DFT results

Calculations on a Be–vacancy defect pair (Be$_{\mathrm{Al}}$–Vac$_{\mathrm{N}}$) in wurtzite AlN (P6$_3$mc, No. 186) (charge -1, spin 1/2, about Cs symmetry, nucleus: Al with 3 N at 1.92 to 1.96 Å, 2.98 Å from the atom with the most spin, mean of 2 alike) with HSE06 (remark: the sign means little, as η is near 1) yield a quadrupole coupling eQVzz/h of ²⁷Al of 5.10 MHz and a field-gradient asymmetry η of 0.94.
Calculations on interstitial Co in alpha-Al$_2$O$_3$ (charge +2, spin 3/2, about Ci symmetry, nucleus: Al with 6 O at 1.82 to 1.99 Å and 1 Co at 2.25 Å, 2.25 Å from the atom with the most spin, mean of 2 alike) with r²SCAN on HSE06 geometries yield a quadrupole coupling eQVzz/h of ²⁷Al of -2.54 MHz and a net spin on the atom (in its Voronoi cell) of -0.009 electrons.